First-principles data

tetragonal SrPb₂Bi [#123], +1.6% isotropic strain within the (110) plane by HSE06 -> calculated E_gap 0.00 eV
La5LuIn2N2 [I4/mmm] by SevenNet-0 (machine-learned potential) -> bulk elastic modulus 73 GPa